When AgMg2InTe4 (I-42m) is calculated with HSE06, the computed smallest direct gap is 2.05 eV, the computed E_g^SOC is 1.79 eV and the computed minimum direct band gap with spin-orbit coupling is 1.79 eV.

When Nb11Co4Ir9 (Cmmm, no. 65) is calculated with r2SCAN, the average volume per atom is 15.2 Å³/atom.

When XeF4 (P2_1/c, no. 14) is calculated with r²SCAN + SOC, the spin splitting of the valence band is 0.00 meV, the spin-splitting coefficient α_VB is 0.00 eV Å, the CB spin splitting is 0.00 meV and the conduction band spin splitting parameter α_c is 0.00 eV Å.

We ran r²SCAN+rVV10 on Ba2UPuS6 (P21/c) and found that its U magnetic moment is 1.27 μ_B and its Pu magnetic moment is 4.59 μ_B.

When LiAgMgCl4 (Imma) is calculated with r2SCAN, the b-axis hole effective mass is 0.99 m_e, the m*_h,∥c is 3.0 m_e and the m*_h,a is 9.8 m_e.

We ran r2SCAN on Ti2MnFePt2Al2 (P-4m2, no. 115) and found that its enthalpy of formation is -0.73 eV per atom.

When Y2PtAu (Amm2, no. 38) is calculated with r2SCAN, the absorption cross section per particle volume (C_abs/V) for a small sphere immersed in water, 400 to 700 nm is 24 μm²/μm³ and the absorption cross section per particle volume (C_abs/V) for a small sphere immersed in water, 700 to 1350 nm is 6.1 μm²/μm³.

When SrPaNb2O8 (I-4) is calculated with r2SCAN, the E_hull is 56 meV/atom, the cohesive energy per atom is 6.91 eV per atom, the ρ_calc is 6.44 g/cm^3 and the formation energy with SOC is -3.266 eV per atom.

We ran r²SCAN+rVV10 on C7H6ClNO5 (P-1) and found that its electron mass 12° off the [10−1] direction is 4.6 m_e, its electron mass 17° off the [111] direction is 8.1 m_e and its effective electron mass along a direction 18° from [010] is 11 m_e.

When phase II Na2SO4 is calculated with r2SCAN, the VB1–VB2 splitting is 0.00 eV.

We ran r2SCAN on V6NiGa (Pm-3, no. 200) and found that its magnetization is 0.32 T and its spin polarization of the density of states at the Fermi level is 40 %.

When LaNiPtAl (R3m, no. 160) is calculated with r2SCAN, the absorption cross section per particle volume (C_abs/V) for a small sphere immersed in water, 400 to 700 nm is 20 μm²/μm³ and the absorption cross section per particle volume (C_abs/V) for a small sphere immersed in water, 700 to 1350 nm is 5.7 μm²/μm³.